DFT results

r2SCAN+rVV10 with HSE06 band edges predicts that F on O's site in K4Ru2OCl10 (I4/mmm) has an emission width at 300 K (hole capture at charge 0) of 0.26 eV.
r2SCAN+rVV10 with HSE06 band edges predicts that a vacancy on the Mg sublattice in monoclinic CdMg2Se3 (Cc) (site at 0 0.08 0, multiplicity 4, Wyckoff letter a) has an emission width at 300 K (electron capture at charge -1) of 0.42 eV.
r2SCAN with HSE06 band edges gives a Sr interstitial in trigonal SrAs2O6 (P-31m) (remark: further charges may be stable) an emission width at 300 K (hole capture at charge 0) of 0.68 eV.
r2SCAN with HSE06 band edges gives Li incorporated on the Zn sublattice in monoclinic zinc metasilicate pyroxene (Wyckoff 4e, x = 0, y = 0.77, z = 0.25) (remark: further charges may be stable) an emission width at 300 K (electron capture at charge 0) of 0.82 eV.